amorphous oxide with a metal composition of In:Ga:Zn = 5:1:3, O atom (bonded to 4 In; 3.95 Å from the defect) at an O vacancy (charge +2; the missing O was bonded to 4 In; nearest metals In at 2.1 Å, In at 2.4 Å, In at 2.5 Å, In at 2.6 Å and Zn at 3.7 Å); r2SCAN (remark: not checked against measurements; a learned potential made the glass; without the cell's charged background, about 0.2 eV higher per unit of positive charge; with the core hole its sign may differ); initial-state ΔBE(O 1s) vs. the O mean in the defect-free film 0.48 eV; initial-state oxygen 1s core-electron binding energy minus that of the same atom without the defect 0.24 eV
gas-phase reaction Hf(NMe2)3(NEt2) → Hf(NMe2)3 + NEt2; ωB97M(2)//PBE0-D3(BJ) (remark: not checked against measurements); BDE_298 399.5 kJ mol⁻¹
clean Si(001)-2×1, band of the scissor of SiH2 bonded to Ge and Si (one mode per cell) at the reacting site after the step Si2H6(g) → Si2H5* + H* (at neighbouring atoms of two dimers in one row (bare Si and bare Ge)), 2.4 nm² cell; r²SCAN+rVV10 (remark: the product may have lower forms); harm. freq. 912 cm⁻¹; ω_harm (D in place of H) 660 cm⁻¹
EtSH adsorbed on 4H-SiC(0001), with one OH on each top Si atom, adsorbed without dissociation, 1.02/nm²; rev-vdW-DF2//r²SCAN+rVV10 (remark: not checked against measurements; an idealized termination); adsorption energy E_ads (negative = exothermic) -0.33 eV
the gas-phase silylation TiCpCl3 + Si2H6 → Ti(SiH3)CpCl2 + SiH3Cl; PBE0-D3(BJ)//ωB97X-D3(BJ) (remark: not checked against measurements); enthalpy of reaction at 298 K 51.0 kJ mol⁻¹
amorphous InGaZnO4 (cooled at 270 K/ps), Zn atom (bonded to 5 O; 2.62 Å from the defect) at interstitial H (charge +1; as a hydroxyl; nearest metals Ga at 2.3 Å, In at 2.5 Å, Ga at 2.5 Å, Zn at 2.6 Å and Ga at 2.7 Å); r2SCAN (remark: not checked against measurements; a learned potential made the glass; without the cell's charged background, about 0.2 eV higher per unit of positive charge; with the core hole its sign may differ); initial-state ΔBE(Zn 1s) vs. the Zn mean in the defect-free film 0.22 eV; initial-state zinc 1s core-electron binding energy minus that of the same atom without the defect 0.39 eV
sulfur ad-atom on a free-standing TiS3 sheet one layer thick; r²SCAN+rVV10; favoured charge state q for EF in the middle of the gap 0.00 e
amorphous oxide with a metal composition of In:Ga:Zn = 5:1:6, Ga atom (bonded to 4 O; 3.57 Å from the defect) at an O vacancy holding one H (charge -1; as H on metal; the missing O was bonded to 2 In and 2 Zn; nearest metals Zn at 2.0 Å, Zn at 2.1 Å, In at 2.1 Å, In at 2.3 Å and In at 3.7 Å); LAK on r²SCAN geometries (remark: such values missed their lab check; a learned potential made the glass; metals trap two of the electrons, and in HSE06 such forms are almost never as stable as charge +1; includes a lasting rearrangement of the glass); C_Q(⁷¹Ga) 28.4 MHz
a free-standing (100) film of 6 cation layers cut from non-polar orthorhombic (Pbcn) HfO2, indexed on a 4.9 × 5.7 × 5.2 Å cell, at -3% biaxial strain, bare; r²SCAN+rVV10 (remark: not checked against measurements; the film left that phase as it relaxed, and what it became depends on the search); half the slab's total excess 2D stress along the 5.05 Å lattice vector (tensile positive) 4.16 N/m; excess in-plane normal force per unit width per face perpendicular to the 5.05 Å cell edge (positive in tension) 12.59 N/m; magnitude of the excess stress σxy per face (x along the 5.05 Å cell edge) 0.00 N/m
HCl-adsorbed hydroxylated hexagonal La2O3(0001) (5.0 HCl nm⁻², rearranged OH termination), surface unit cell of 1.20 nm²; r²SCAN+rVV10 (remark: a rebuilt layer, which a real surface needn't reach); pre-modification mean Bader charge of surface O that becomes bonded to 1 added H -1.38 e; mean net atomic charge (Bader) after modification, surface O with 1 added H neighbours -1.35 e; ⟨d(O–La)⟩ of the intact back bonds before modification for surface O bonded to 1 of the added H atoms 2.507 Å; mean d(O–La) of intact back bonds, post-modification, surface O with 1 added H 2.640 Å
gas-phase ligand-exchange reaction Zn(C2H5)2 + Si2H6 → ZnH(C2H5) + CH3CH2SiH2SiH3; transition-state theory with Eckart tunneling on CCSD(T)//ωB97X-D3(BJ) (remark: not checked against measurements; its basis overbinds saddles with such heavy atoms, so the barrier is probably too low); log10 k_HPL at 100 °C (k in cm³/molecule/s) -32.5; log10 k_HPL at 200 °C (k in cm³/molecule/s) -28.9; log10 k_HPL at 300 °C (k in cm³/molecule/s) -26.4; log10 k_HPL at 400 °C (k in cm³/molecule/s) -24.7
Mo(C6H6)2* on Mo(110); detailed balance with unit sticking on r²SCAN+rVV10//rev-vdW-DF2 (remark: the same calculation in rev-vdW-DF2 missed its lab check on binding energies); log10 of the thermal desorption rate constant k_des in s⁻¹ at 200 °C -8.3; log10 of the thermal desorption rate constant k_des in s⁻¹ at 300 °C -4.1; log10 of the thermal desorption rate constant k_des in s⁻¹ at 400 °C -1.1
V_O + N near the interface of a-Al2O3 on a-InGa3Zn2O8, a-InGa3Zn2O8 side of interface 2, d = 0.8 Å; r2SCAN (remark: one site in one model; a lower structure may be missing; not checked against measurements); energy required to remove the N atom to a free atom, with the Fermi level at midgap of amorphous InGa3Zn2O8 1.87 eV; energy released on binding a free N atom, with the Fermi level at the conduction-band minimum of amorphous InGa3Zn2O8 3.37 eV
clean TiN(100), reaction Mo(NtBu)2(NMe2)2 → Mo(NtBu)2(NMe2)* + NMe2* (Mo(NtBu)2(NMe2)2 = bis(tert-butylimido)bis(dimethylamido)molybdenum) at a full inhibitor layer of butylphosphonic acid (bound by BuPO3H2 → PC4H10O3* + ½ H2; 5.6 per nm²), less one molecule per cell,, supercell area 1.78 nm², p_gas = 10 Pa; transition-state theory on optB88-vdW//r²SCAN+rVV10 (remark: not checked against measurements; from a constrained structure, not a true saddle; the final products' energy is unknown; with estimated vibrations); lg(r_net / s⁻¹) per site, competing pathways excluded, T = 150 °C -82.2; lg(r_net / s⁻¹) per site, competing pathways excluded, T = 250 °C -67.9; lg(r_net / s⁻¹) per site, competing pathways excluded, T = 350 °C -58.2
free-standing Hf0.5Zr0.5O2 slab (parent phase: polar orthorhombic Pca21, orientation: (001), cation layers: 6), 2 Cl in place of one O at a substitution density of 1 per 26 Å² on each surface, polar axis [001], Hf and Zr occupying alternate planes, face polarity assigned from the original cut; r²SCAN+rVV10 (remark: not checked against measurements; the film left that phase as it relaxed, and what it became depends on the search); average bond length of 2-fold coordinated Cl at the negative polar surface 2.60 Å; average Bader charge of Cl bonded to 2 cations at the negative polar face -0.64 e; average bond length of 2-fold coordinated O at the negative polar surface 1.91 Å; average Bader charge of O bonded to 2 cations at the negative polar face -1.14 e; average bond length of 4-fold coordinated O at the negative polar surface 2.18 Å; average Bader charge of O bonded to 4 cations at the negative polar face -1.36 e
polar orthorhombic (Pca21) HfO2 with Zr on 25% of the cation sites, stress-free, one quasi-random Hf24Zr8O64 cell; r2SCAN (remark: not checked against measurements); mean electronic dielectric constant 4.79
wurtzite Al0.67Sc0.33N(0001) thin-film capacitor with its top and bottom Al(111) electrodes shorted together, 8 cation planes thick, ordered alloy with zigzag chains of the rarer cation, fcc Al strained to fit the film, abrupt single-domain model, at the interface that the polarization points away from; r²SCAN+rVV10 (remark: not checked against measurements; an electrode reconstructed); areal number density of film N to electrode Al contacts 10.9 per nm²; shortest N(film)–Al(electrode) distance 1.92 Å; average N–Al contact length (N in the film, Al in the electrode) 1.94 Å; areal number density of film Sc to electrode Al contacts 14.5 per nm²; shortest Sc(film)–Al(electrode) distance 2.97 Å; average Sc–Al contact length (Sc in the film, Al in the electrode) 3.24 Å
Sb_Sn defect in a free-standing 1T-SnS2 monolayer; rev-vdW-DF2 (remark: not checked against measurements); formation enthalpy of the neutral defect relative to solid Sb and α-Sn 1.04 eV
amorphous In-Ga-Zn oxide (In:Ga:Zn = 1:1:2), O vacancy (charge +2); r2SCAN (remark: not checked against measurements; a learned potential made the glass; without the cell's charged background, about 0.2 eV higher per unit of positive charge; with the core hole its sign may differ; some sites aren't minima in HSE06; most sites include a lasting rearrangement of the glass); initial-state O 1s binding energy shift (averaged over O atoms within 4 Å of the defect, relative to the same atoms in the defect-free structure, mean of 19 sites) 0.21 eV; O 1s core-level shift ΔEB in the initial-state approximation, averaged over all O within 4 Å of the defect and referenced to those atoms without the defect (lowest value among 19 sites) -0.36 eV; maximum over 19 defect sites of the mean initial-state O 1s core-level binding-energy shift of O atoms within 4 Å of the defect, relative to the same atoms without the defect 0.39 eV
Mo(NH)Cl4* dissociation to MoNCl4* and H* on the Mo/N termination of β-Mo2N(001); r²SCAN+rVV10//rev-vdW-DF2 (remark: this method puts whole depositions too far uphill); reaction energy with each species adsorbed separately 0.36 eV
bare Pt(111) slab, Cl atom (bonded to 3 Pt of the surface) of reacted SiMe3Cl (split into C3H9Si (on Pt) and Cl (on Pt)), surface concentration Γ = 0.94 nm⁻²; PBEsol ΔSCF on r²SCAN+rVV10 geometries (remark: not checked against measurements; other products may be lower); core-level Cl 2p3/2 binding-energy shift (relative to Cl bonded to Si in gaseous SiMe3Cl, after adding the adsorbate-free surface's work function) -0.92 eV
product complex of the gas-phase ligand exchange Al(CH3CH(CH3)O)(CH3)2 + AlCl3 → Al(CH3CH(CH3)O)(CH3)Cl + Al(CH3)Cl2, singlet state; ωB97X-D3(BJ); S − ΣS(free reactants) at 298 K, 1 bar -201.3 J/(mol K); internuclear distance R(Al–Cl) of the additional bond between the two reactant fragments 2.30 Å; order of the additional aluminum-chlorine bond between the two reacting species from Mayer analysis 0.64; internuclear distance R(O–Al) of the additional bond between the two reactant fragments 1.82 Å; order of the additional oxygen-aluminum bond between the two reacting species from Mayer analysis 0.69; Hirshfeld charge of the first reactant fragment 0.11 e
near-interface Si dangling bond backed by three C, SiO2 on the polar faces of 4H-SiC, model 3, 0.6 Å into the 4H-SiC from interface 1, the Si face, (0001), of 4H-SiC against SiO2, total charge +1, reaction: Si-H + H on an anion → bare Si + H2; HSE06 (remark: one path at one site in one model; this method missed its lab check); energy of the transition state relative to the neutral dangling bond alone, H2 in the gas and a hole at the valence edge of 4H-SiC -1.20 eV; energy of the final state relative to the neutral dangling bond alone, H2 in the gas and a hole at the valence edge of 4H-SiC -1.66 eV
amorphous In-Zn-O with In:Zn = 1:5, O atom (bonded to 1 In and 3 Zn at 1.90 to 2.23 Å), pristine structure from quench run 1; r2SCAN (remark: such values missed their lab check; a learned potential made the glass); ¹⁷O NMR quadrupolar coupling parameter C_Q -2.45 MHz; asymmetry parameter η of the electric field gradient tensor 0.15